Computed values

Crystal  Space group  Functional  Remark  Formation energy per atom [eV per atom]
monoclinic PdSi2  #12  r2SCAN meta-GGA  -  -0.1
monoclinic GaAu2S3  #9  HSE06 hybrid DFT  doubtful: it includes the strain energy of another functional's geometry  -0.2
CoPdSi  P4/nmm  RPA@r2SCAN  -  -0.3
orthorhombic Cu2Cd3O5  #71  r2SCAN meta-GGA  -  -1.0
monoclinic Tl2ScYSe4  #10  r2SCAN meta-GGA  -  -1.5
tetragonal AgSbF4  #123  LAK  -  -2.2
rhombohedral CrCs4GeBr12  #166  HSE06 hybrid DFT  doubtful: it includes the strain energy of another functional's geometry  -1.3
tetragonal GaRu2Sc3  #123  MACE-MPA-0 (machine-learned potential)  -  -0.6
tetragonal HgLiRbSe2  #119  DFT (PBEsol)  -  -0.9
AlIn2GaN4  I-4  WC  doubtful: it includes the strain energy of another functional's geometry  -0.5
monoclinic SnPdSe3  #12  r2SCAN+rVV10  -  -0.4
InSiO3  P-31m  r2SCAN meta-GGA  -  -2.2